Relaxed structures from a DFT study of the reaction Al(CH3)2Cl* → Al(CH3)2* + Cl* on Al/Ni-terminated NiAl(110) precovered with 8.5 CO per nm²

They can include metastable forms and reference structures, such as a clean host or a free molecule. Learned potentials proposed many of the starting structures, and made any amorphous part.

A slab (Al32C8Ni32O8), relaxed in rev-vdW-DF2 with the first 32 atoms held:
80
Lattice="9.9787 0 0 -3.3262 9.408 0 0 0 25" pbc="T T F"
Ni 0 0 6
Al 2.495 0 6
Ni 4.989 0 6
Al 7.484 0 6
Al -0.832 2.352 6
Ni 1.663 2.352 6
Al 4.158 2.352 6
Ni 6.652 2.352 6
Ni -1.663 4.704 6
Al 0.832 4.704 6
Ni 3.326 4.704 6
Al 5.821 4.704 6
Al -2.495 7.056 6
Ni 0 7.056 6
Al 2.495 7.056 6
Ni 4.989 7.056 6
Al 0.832 1.176 8.037
Ni 3.326 1.176 8.037
Al 5.821 1.176 8.037
Ni 8.316 1.176 8.037
Ni 0 3.528 8.037
Al 2.495 3.528 8.037
Ni 4.989 3.528 8.037
Al 7.484 3.528 8.037
Al -0.832 5.88 8.037
Ni 1.663 5.88 8.037
Al 4.158 5.88 8.037
Ni 6.653 5.88 8.037
Ni -1.663 8.232 8.037
Al 0.832 8.232 8.037
Ni 3.326 8.232 8.037
Al 5.821 8.232 8.037
Ni 1.664 2.351 10.038
Ni 6.653 2.351 10.031
Ni 0.001 7.055 10.028
Ni 4.99 7.056 10.021
Al -0.829 2.347 10.081
Al 4.16 2.352 10.081
Ni -1.658 4.702 10.084
Al 0.838 4.704 10.082
Ni 3.334 4.708 10.083
Al 5.827 4.704 10.085
Al -2.493 7.051 10.085
Al 2.497 7.056 10.085
Al -0.832 9.406 10.082
Ni 1.662 9.407 10.083
Al 4.157 9.406 10.085
Ni 6.65 9.4 10.084
Al 0.855 1.196 12.055
Al 5.843 1.205 12.058
Al 2.486 3.499 12.055
Al 7.476 3.489 12.057
Al -0.796 5.903 12.058
Al 4.192 5.912 12.06
Al 0.81 8.199 12.058
Al 5.8 8.19 12.06
Ni 3.363 1.149 12.21
Ni 8.357 1.139 12.215
Ni -0.021 3.544 12.208
Ni 4.963 3.554 12.213
Ni 6.71 5.84 12.223
Ni 1.715 5.851 12.217
Ni -1.7 8.25 12.215
Ni 3.285 8.26 12.22
C 8.511 1.025 13.976
C 3.491 1.057 13.974
C -0.142 3.629 13.972
C 4.817 3.662 13.975
C 1.884 5.736 13.976
C 6.905 5.703 13.978
C -1.861 8.358 13.975
C 3.101 8.388 13.976
O 8.611 0.947 15.123
O 3.577 0.995 15.123
O -0.221 3.686 15.122
O 4.721 3.738 15.123
O 7.036 5.611 15.121
O 1.999 5.661 15.122
O -1.972 8.428 15.122
O 2.977 8.474 15.121
